| crystal | system | functional | remark | unit-cell edge length a [angstrom] | b-axis lattice constant [angstrom] | c [angstrom] | volume per f.u. [Å^3] | avg. ∠M–X–M (X = anion linking MX₆ octahedra) [deg] | maximum absolute deviation of the lattice angles α, β, γ from 90° [deg] |
|---|---|---|---|---|---|---|---|---|---|
| perovskite SrHfO₃:Ca (2 Ca_Sr per 8 f.u.) | one quasi-random cell, stress-free, space group P21/m, pseudocubic axes a ≤ b ≤ c | r2SCAN+rVV10 | not checked against measurements | 4.048 | 4.048 | 4.061 | 66.55 | 154.3 | 0.6 |